Calculated properties

Within hybrid DFT (HSE06), trigonal cesium calcium lead chloride Cs3CaPb2Cl9 in P-3m1, trigonal is found to have a calculated VBM–CBM gap of 4.24 eV. Ca4AsS2Br in I4/mmm was studied in hybrid DFT (HSE06), where its calculated VBM–CBM gap equals 2.15 eV. Within hybrid DFT (HSE06), trigonal K2Sn2Ge2O7 in P-3m1, trigonal is found to have a calculated VBM–CBM gap of 3.31 eV. orthorhombic Sr6Br7Cl5 in Amm2, orthorhombic was studied in hybrid DFT (HSE06), where its calculated VBM–CBM gap equals 5.91 eV.